DFT results

When a neutral Te-on-Cd antisite in AgCd2AlTe4 in Pmm2 (32-atom cell) is calculated with DFT (PBE) (remark: doubtful: the average over energy may be far from the value at the Fermi level itself, and can even change the other way), the density of states within about 0.4 eV of the Fermi level is 0.057 states/eV per atom. When SnPbGe2 in Pm is calculated with DFT (LDA), the density of states within about 0.4 eV of the Fermi level is 0.152 states/eV per atom and the highest zone-centre vibration of the computed cell is 250.6 cm⁻¹. We ran DFT (PBEsol) on Cd substituting for Ag (next to 9 Ag and 3 Sn) in Ag2AuSn in P3m1 (25% Cd) and found that its density of states within about 0.4 eV of the Fermi level is 0.327 states/eV per atom. When HfZrNbS6 in Cm is calculated with DFT (r2SCAN) (remark: doubtful), the density of states within about 0.4 eV of the Fermi level is 0.306 states/eV per atom. We ran DFT (PBE) on trigonal Si₃CGe₂ in P3m1, No. 156 and found that its density of states within about 0.4 eV of the Fermi level is 0.137 states/eV per atom. We ran DFT (PBEsol) on Hf5ZrN6 in C2/m and found that its density of states within about 0.4 eV of the Fermi level is 0.308 states/eV per atom. We ran AM05 on Mo at the Ti position (MoTi) (next to 6 N) in trigonal Ti₃CN₂ in P3̄m1, No. 164 (8.33% Mo-doped) and found that its density of states within about 0.4 eV of the Fermi level is 0.354 states/eV per atom. When MoPt2Si3 in Pmc21 is calculated with SCAN, the density of states within about 0.4 eV of the Fermi level is 0.193 states/eV per atom. We ran r2SCAN+SOC on monoclinic VNb₄Ta₃C₆N₂ in Cm, No. 8 and found that its density of states within about 0.4 eV of the Fermi level is 0.615 states/eV per atom. When a neutral Li interstitial in Bi2RuFeO6 in R3 (30-atom cell) is calculated with AM05 (remark: not the ground state), the density of states within about 0.4 eV of the Fermi level is 0.556 states/eV per atom, the spin polarisation near the Fermi level is -22.51 %, the net spin moment of the cell is 14.14 μB and the largest spin moment on one atom is 3.656 μB. We ran DFT (PBEsol) on Cl substituting for O (next to 1 Pt and 2 Ru) in RuPtO4 in Cmmm (1 in 16) and found that its density of states within about 0.4 eV of the Fermi level is 0.573 states/eV per atom. When a neutral Ag vacancy in Ti6AgAu in Fm-3m (32-atom cell) is calculated with DFT (PBEsol), the density of states within about 0.4 eV of the Fermi level is 1.658 states/eV per atom.